Calculated properties

Calculations on orthorhombic Ta2Zn (Fmmm) with SG4 yield a volume of 16.6 Å³ per atom.
With CHGNet 0.3.0 (machine-learned potential), we obtain for Pb3SnTe4 (C2/m) (-1% biaxial strain in the (001) plane) a volume of 34.7 Å³ per atom.
Calculations on orthorhombic In2AlBAs4 (Amm2) (on the lattice of In2AlBP4) with DFT-HSE06 yield an onset of strong absorption (10 per μm) of 2.427 eV, a reflectance at 589 nm of 31.15 %, a refractive index at 589 nm of 3.489, an extinction coefficient at 589 nm of 0.345, a refractive index at 193 nm of 1.988 and an extinction coefficient at 193 nm of 3.074.
With HSE06+D3, we obtain for triclinic C4H12F4O2Se2Sn2 (P-1) a volume of 12.3 Å³ per atom.
Calculations on rhombohedral SnSb3 (R-3m) with WC yield a density of states within about 0.2 eV of the Fermi level of 0.317 states/eV per atom.
Calculations on rhombohedral Ca2TaSnO6 (R3) with DFT-PBEsol yield a density of states within about 0.2 eV of the Fermi level of 0.290 states/eV per atom.
With DFT-r2SCAN, we obtain for rhombohedral ordered Hg0.75Zn0.25S0.25Te0.75 (R3m) a volume of 31.4 Å³ per atom.
With DFT-PBEsol, we obtain for Fe5Ga2Si (I4/mmm) (+0.75% biaxial strain in the (001) plane) a net moment of 0.30 μB per atom.
Calculations on triclinic Cu4P3Te4 (P-1) with DFT-r2SCAN yield a hole mass (harmonic mean over directions) of 0.583 m_e.
Calculations on hexagonal YRu2Cd3 (P6/mmm) (at 10 GPa) with DFT-r2SCAN yield a change in volume of -7.103 %.
Calculations on trigonal Ga2NSb (P3m1) (at 10 GPa) with DFT (LDA) yield a volume of 16.2 Å³ per atom.
Calculations on monoclinic ordered In0.1Ga0.1Al0.8As0.4P0.6 (Pm) with WC yield an energy of formation of -0.47 eV per atom.